crystal, system, method, remark, "median permeation barrier over 5 cells (highest point on the lowest-barrier path through the glass, relative to the free gas) [eV]", "median E_a for diffusion (highest transition state on the easiest route through the glass vs. the most stable site, n = 5 cells) [eV]"
amorphous SiO2, one He atom, r2SCAN on r2SCAN+rVV10 geometries, not checked against measurements; a learned potential made the glass, 0.23, 0.23